an unsupported 6-cation-layer Hf0.5Zr0.5O2 (001) slab cleaved from the monoclinic P21/c phase (2×1 lateral cell, Hf and Zr alternating plane by plane, bare surfaces, 2 Y on Hf sites and 1 O vacancy per 53 Å² cell, dopants in the second cation layer in from the face with the lower vacuum level before doping) was studied in r²SCAN on r²SCAN+rVV10 geometries (remark: the same calculation in r2SCAN+rVV10 missed its lab check), where its segregation energy ΔE_seg (zero for Y at the film centre, negative = more stable) equals -0.073 eV per Y.